Task: estimate the LDA result for Si₃Ge₂Sn [I4̄m2, No. 119] (uniaxial strain ε = +2.4% along [001]).
Answer: total energy per atom referenced to zero strain 3.859 meV atom⁻¹ and axial stress under uniaxial loading (tensile positive) 2.378 GPa

Q: What does r2SCAN give for InGaN₂ [R3m, No. 160] (-1% (0001) biaxial strain)?
A: The total energy per atom referenced to zero strain is 2.943 meV atom⁻¹ and the ⟨σ∥⟩ (tension positive) is -3.386 GPa.